DFT results

tantalum phosphide (#109), S at the P position, on 1 of 18 sublattice sites by GGA-PBEsol => theoretical gap between filled and empty levels 0.000 eV
ordered W0.25Mo0.75STe (#8), neutral W-on-Te antisite defect (site 1 of 4), 24-atom supercell by rVV10 => theoretical gap between filled and empty levels 0.016 eV
Ga4NP2As (#115), Si at the As position, on 1 of 4 sublattice sites by DD-r2SCANH => theoretical gap between filled and empty levels 0.000 eV, largest spin moment on one atom 0.169 μB
LiFeO3 (R-3), neutral Li-on-Fe antisite, 40-atom cell by HSE12s => theoretical gap between filled and empty levels 0.705 eV, net spin moment of the cell 3 μB, largest spin moment on one atom 3.221 μB